## ordered In0.25Al0.75P (P-43m), Ru on the In site (Ru_In), ordered alloy
DFT-HSE06 results
nearest-neighbor Ru-P distance (charge state +1): 2.28 angstrom
off-centre displacement of the Ru atom at charge +1: 0.02 angstrom
nearest-neighbor Ru-P distance (charge state 0): 2.30 angstrom
off-centre displacement of the Ru atom at charge 0: 0.09 angstrom
nearest-neighbor Ru-P distance (charge state -1): 2.33 angstrom
off-centre displacement of the Ru atom at charge -1: 0.00 angstrom